GaAs (gallium monoarsenide), zinc incorporated on the gallium sublattice neighboring a vacancy on the arsenic sublattice (Zn_{Ga}–V_{As}), q = +1, S = 1/2, approximate Cs symmetry
functional: DD-PBE0 on HSE06 geometries
remark: this charge is never the stable one
sum of As atomic spin populations: 0.27 electrons
sum of Ga atomic spin populations: 0.68 electrons
sum of Zn atomic spin populations: 0.05 electrons